Computed values

WC run on (001) orthorhombic Fe2Mn surface (Fmmm, No. 69), 17.9 Å thick film finished: mean density of states in a window of roughly ±0.2 eV centred on E_F = 1.210 states/eV per atom, degree of spin polarisation around E_F = 35.65 %, largest local spin magnetic moment μ_spin = 2.172 Bohr magnetons
HSE06 hybrid DFT run on (100) monoclinic Al7Cu2Ca3 surface (C2/m, No. 12), 13.5 Å thick film finished: calculated band gap = 0.0 eV